Simulation summary

Calculations on atomic I adlayer on Al/Ru-terminated RuAl(110) (cell cross-section 1.01 nm^2) with rev-vdW-DF2 yield a work function for an areal density of 1.0 adsorbates per nm² of 4.86 eV, a mean Bader charge per adsorbate at 1.0 per nm² of -0.26 e, a work function for an areal density of 2.0 adsorbates per nm² of 4.77 eV, a mean Bader charge per adsorbate at 2.0 per nm² of -0.24 e, a work function for an areal density of 3.0 adsorbates per nm² of 4.68 eV and a mean Bader charge per adsorbate at 3.0 per nm² of -0.24 e. With r2SCAN+rVV10, we obtain for one Pb atom on free-standing graphene with a divacancy whose 4 rim atoms are replaced by N and O in turn (where it lands, in a periodic sheet of 70 atoms) a work function on the side with the atom of 3.39 eV. With RPBE//r2SCAN+rVV10, we obtain for initially bare Rh(111), after adsorbing 8.0 F per nm² (0.75 nm² cell) (remark: r2SCAN+rVV10 missed its lab check on level shifts; r2SCAN+rVV10's magnetism here may be an artefact) a WF of 6.81 eV and a Φ(modified) − Φ(unmodified) of 1.82 eV. With PBEsol on rescaled r2SCAN geometries, we obtain for a free-standing 0.76 nm thick (111) film of CoSi in P213 (12 atomic layers, unlike faces with the top one Co-terminated and cut 0.71 Å above the next Si layer, with 3 Cl atoms/nm² adsorbed in an ordered layer on the top face) (remark: this method missed its lab check on elements' work functions) a WF (avg. of top and bottom faces) of 5.12 eV. Calculations on a freestanding 2-nm-diameter nanowire oriented along the [110] direction of tungsten silicide in I4/mmm (modeled as a periodic W₃₆Si₇₀ cell of 106 atoms) with r2SCAN meta-GGA (remark: this method missed its lab check on elements' work functions) yield a work function Φ of 4.42 eV. Calculations on a freestanding 0.44-nm-diameter nanowire oriented along the [0001] direction of titanium in P6₃/mmc (4 atoms per unit cell) with PBEsol on rescaled r2SCAN geometries (remark: this method missed its lab check on elements' work functions) yield a work function Φ of 3.61 eV. With rev-vdW-DF2, we obtain for an adlayer of acac on Pt(111) (1.69 nm² cell, acac: acetylacetonate) a work function for an areal density of 4.1 adsorbates per nm² of 4.93 eV, a mean Bader charge per adsorbate at 4.1 per nm² of -0.30 e, a work function for an areal density of 5.3 adsorbates per nm² of 5.34 eV and a mean Bader charge per adsorbate at 5.3 per nm² of -0.28 e. With RPBE on rescaled r2SCAN geometries, we obtain for a freestanding 1.7-nm-diameter nanowire oriented along the [100] direction of tantalum monophosphide in I4₁md (modeled as a periodic Ta₂₄P₂₄ cell of 48 atoms) (remark: this method missed its lab check on elements' work functions) a work function Φ of 4.05 eV. Calculations on the Ag(111) surface carrying 13.9 adsorbed sulfur atoms per nm², with no termination before adsorption (0.86 nm^2 surface supercell) with RPBE//r2SCAN+rVV10 (remark: a rebuilt layer, which a real surface needn't reach; r2SCAN+rVV10 missed its lab check on level shifts) yield a WF of 5.06 eV and a Φ(modified) − Φ(unmodified) of 0.80 eV. With rev-vdW-DF2//r2SCAN+rVV10, we obtain for ZrN (100) surface, bare before adsorption, with 7.2 × 10¹⁴ I atoms/cm² adsorbed (0.84 nm^2 surface supercell) a WF of 5.08 eV and a Φ(modified) − Φ(unmodified) of 2.35 eV. With PBEsol on rescaled r2SCAN geometries, we obtain for a freestanding 1.3-nm-diameter nanowire oriented along the [111] direction of rhodium monosilicide in P2₁3 (modeled as a periodic Rh₄₂Si₄₂ cell of 84 atoms) (remark: this method missed its lab check on elements' work functions; partly reconstructed from the ideal cut) a work function Φ of 4.74 eV. Calculations on initially bare Au(111), after adsorbing 20.6 F per nm² (0.87 nm² cell) with rev-vdW-DF2//r2SCAN+rVV10 (remark: a rebuilt layer, which a real surface needn't reach; r2SCAN+rVV10 missed its lab check on level shifts) yield a WF of 7.64 eV and a Φ(modified) − Φ(unmodified) of 2.20 eV. With r2SCAN+rVV10, we obtain for initially bare CoSi2(111), ending in a Si-Co-Si trilayer, after adsorbing 0.9 I per nm² (1.10 nm² cell) a WF of 5.09 eV and a Φ(modified) − Φ(unmodified) of -0.24 eV. Calculations on a self-supporting film (orientation (001), thickness 1.75 nm) of dinickel silicide in Pnma (30 atomic layers, Ni termination top and bottom, bulk-truncated d12(Ni–Si) = 0.64 Å) with PBEsol on rescaled r2SCAN geometries (remark: this method missed its lab check on elements' work functions) yield a work function Φ of 4.77 eV. Calculations on N/NiSi(010) (coverage 10.6 atoms nm⁻², clean starting surface, Pnma cell with b shortest) (1.13 nm^2 surface supercell) with r2SCAN+rVV10 (remark: a rebuilt layer, which a real surface needn't reach; the starting surface has a lower form) yield a WF of 4.67 eV and a Φ(modified) − Φ(unmodified) of -0.11 eV. With r2SCAN meta-GGA, we obtain for a freestanding 2.03-nm-diameter nanowire oriented along the [100] direction of titanium disilicide in Fddd (bulk lattice parameters ordered a < b < c, periodic unit Ti₃₇Si₇₄ with 111 atoms) (remark: this method missed its lab check on elements' work functions) a work function Φ of 4.16 eV. Calculations on a freestanding 0.81-nm-diameter nanowire oriented along the [100] direction of osmium monosilicide in Pm3̄m (modeled as a periodic Os₆Si₆ cell of 12 atoms) with r2SCAN meta-GGA (remark: this method missed its lab check on elements' work functions; magnetic here, unlike the bulk, perhaps spuriously) yield a work function Φ of 4.60 eV. With rev-vdW-DF2, we obtain for a NH₃ overlayer on Al-terminated D023-ZrAl₃(110) (cell cross-section 1.47 nm^2) a work function for an areal density of 5.4 adsorbates per nm² of 2.25 eV, a mean Bader charge per adsorbate at 5.4 per nm² of -0.21 e, a work function for an areal density of 6.1 adsorbates per nm² of 2.30 eV and a mean Bader charge per adsorbate at 6.1 per nm² of -0.23 e. With r2SCAN meta-GGA, we obtain for a self-supporting film (orientation (111), thickness 2.97 nm) of tantalum monocarbide in Fm3̄m (23 atomic planes, top and bottom surfaces terminated by tantalum) (remark: this method missed its lab check on elements' work functions) a work function Φ of 4.84 eV. Calculations on a free-standing 0.46 nm diameter [110] nanowire of Nb3Al in Pm-3n (7 atoms per repeat, as Al2Nb5) with r2SCAN meta-GGA (remark: this method missed its lab check on elements' work functions; magnetic here, unlike the bulk, perhaps spuriously; counted from a Fermi level inside its gap) yield a work function Φ of 3.81 eV. With rev-vdW-DF2, we obtain for the CH₃CH(CH₂)CH₃-covered Al/Cu-terminated θ-CuAl₂(101) surface (cell cross-section 1.41 nm^2) (remark: at best metastable in rev-vdW-DF2; may be far too high, as forms that rebuild the surface were set aside) a work function for an areal density of 7.1 adsorbates per nm² of 3.70 eV and a mean Bader charge per adsorbate at 7.1 per nm² of -0.57 e.